Computed values

Cu(hfac)2 plus N2H4 thermal ALD route to Cu on Cu(111), precursor dosed first, doses: 10 Pa for 2 s then 100 Pa for 10 s, with 5 s purges, hfac: hexafluoroacetylacetonate
functional: a mean-field microkinetic model on optB88-vdW//rev-vdW-DF2 (worse than guessing on published processes)
remark: this model missed its lab check; the precursor already loosens a ligand as it lands; the model has no sink for the precursor's carbon, so any that stays limits growth; no growth of Cu, with solid C favoured; that may be false, as this functional puts deposition too far uphill
net Cu GPC at 100 °C: 0.013 atoms/nm²